DFT results

PBEsol on HSE06 geometries run on sapphire (Al₂O₃), (Cl_O + C_Al) complex, charge +1, spin 1/2, about C1 symmetry, nucleus: O with 1 C at 1.41 Å and 3 Al at 1.90 to 2.17 Å, 1.41 Å from the atom with the most spin finished: ¹⁷O isotropic hyperfine coupling constant = -27.7 MHz, anisotropic ¹⁷O hyperfine coupling constant b (A∥ = a + 2b) = -11.1 MHz, CQ(¹⁷O) = -7.44 MHz, atomic spin population (Voronoi partitioning) = 0.062 electrons